Crystal, Space group, Case, Method, Magnetic moment per atom [μ_B/atom]
LiY₂RuO₆, C2/m, -, HSE06, 0.30
Mn2CrSiS6, R3, on the lattice of Mn2CrGeS6, HSE06, 1.20
MgV2ZrO6, R3, spins alternating (10-10) planes, PBEsol, 0.00
BaLa₂MnS₅, I4/mcm, "spin-polarized, FM", r2SCAN, 0.56
V₂S₃Se, P3m1, -, vdW-DF-cx, 0.25
RhCo₃Ag₂, Amm2, -, r²SCAN+rVV10, 1.13
HfZrMn₄, F4̄3m, noncoplanar tetrahedral spin state, WC, 0.00
WCo₂Al, Fm3̄m, -, PBEsol+SOC, 0.45